In₅PAs₄ [I4̄m2, tetragonal]
functional: GW (G0W0 from HSE06)
calculated band gap: 0.49 eV

Rb₂BiIO₆ [Fm3̄m, cubic]
functional: MACE-MPA-0 (machine-learned potential)
lowest q = 0 optical phonon frequency ν_opt (minus sign if imaginary): 99.81 cm⁻¹